{"compound": "monoclinic HfO₂", "space_group": "P2₁/c, no. 14", "system": "vanadium on the Hf site, charge +2, spin 1/2, about C1 symmetry, nucleus: O with 1 V at 1.73 Å and 2 Hf at 2.25 to 2.44 Å, 2.58 Å from the atom with the most spin", "method": "HSE06", "remark": "a lower, rearranged state exists", "isotropic part of the ¹⁷O hyperfine tensor [MHz]": -5.48, "anisotropic part b of the ¹⁷O hyperfine interaction (A∥ = a_iso + 2b) [MHz]": -4.89, "¹⁷O quadrupole coupling constant [MHz]": -1.83, "electric field gradient asymmetry parameter": 0.66, "site spin magnetisation (Voronoi-cell integration) [electrons]": 0.027, "l = 0 projected spin population in the atom's PAW sphere [electrons]": 0.001}